Computed values

BeZnSnPbBi4 in No. 82 was studied in PET-OMat-S (machine-learned potential), where its shear modulus (VRH average) equals 15.24 GPa, its Young's modulus E in the Hill approximation equals 39.86 GPa, its elastic stiffness constant C11 equals 46.60 GPa, its elastic stiffness constant C12 equals 28.53 GPa, its elastic stiffness constant C13 equals 28.04 GPa and its elastic stiffness constant C33 equals 48.85 GPa.

CaInSiH in No. 156 was studied in PET-MAD-S 1.6 (machine-learned potential), where its shear modulus (VRH average) equals 31.74 GPa, its Young's modulus E in the Hill approximation equals 78.97 GPa, its elastic stiffness constant C11 equals 118.8 GPa, its elastic stiffness constant C12 equals 43.46 GPa, its elastic stiffness constant C13 equals 24.02 GPa and its elastic stiffness constant C33 equals 67.23 GPa.